With PBE0-D3(BJ)//ωB97X-D3(BJ), we obtain for the electron-induced dipolar dissociation of gaseous TiCl2(NH2)2 into Cl⁻ and TiCl(NH2)2⁺ (remark: not checked against measurements) a thermodynamic threshold energy at 0 K of 7.90 eV. Calculations on the gas-phase ion-pair formation e⁻ + TiCl3(OtBu) → TiCl2(OtBu)⁺ + Cl⁻ + e⁻ with ωB97M-V//ωB97X-D3(BJ) (remark: not checked against measurements) yield a thermodynamic threshold energy at 0 K of 8.30 eV. Calculations on the dissociative attachment process e + NbO2Br → Br⁻ + NbO2 in the gas phase with B2GP-PLYP-D3(BJ)//ωB97X-D3(BJ) (remark: not checked against measurements) yield a thermodynamic threshold energy at 0 K of 0.87 eV. With CCSD(T)//ωB97X-D3(BJ), we obtain for the gas-phase ion-pair formation e⁻ + NEtMe → NEt⁺ (rearranged) + CH3⁻ + e⁻ (parent molecule: ethylmethylaminyl radical) (remark: not checked against measurements) a thermodynamic threshold energy at 0 K of 9.98 eV.